Simulation summary

Q: What does PBE+SOC give for K4I3Cl (space group Pm-3m) (remark: doubtful: the cell and its end members may not have kept one structure)?
A: The mixing enthalpy with respect to Fm-3m KI and Fm-3m KCl is 33.55 meV/atom.

Task: estimate the r²SCAN result for K2ICl (space group P4/mmm).
Answer: mixing enthalpy with respect to Fm-3m KI and Fm-3m KCl 56.01 meV/atom

Task: estimate the PBE+D3(BJ) result for K4ICl3 (space group Pm-3m).
Answer: mixing enthalpy with respect to Fm-3m KI and Fm-3m KCl 46.00 meV/atom